## AlInSe3 (R3m, #160), free-standing 2D crystal, layer count 2
TASK results
remark: doubtful
electron affinity: 6.28 eV

## SrYAgSSe2 (Cmcm), (110) surface, 11.8 Å film
HSE results
electron affinity: 2.97 eV